DFT results

## sinoite (Si2ON2), As_O
HSE06 results
closest arsenic–silicon distance, charge state 0: 2.23 Å
Δr(As) from the lattice site, q = 0: 1.02 Å
closest arsenic–silicon distance, charge state -1: 2.19 Å
Δr(As) from the lattice site, q = -1: 1.03 Å

## decomposition of surface-bound CH2NH to surface-bound CHNH and hydrogen adatom on Mo(110)
RPBE//rev-vdW-DF2 results
transition-state energy relative to the adsorbed reactant: 0.41 eV
transition-state energy relative to the gas-phase reactant: -1.36 eV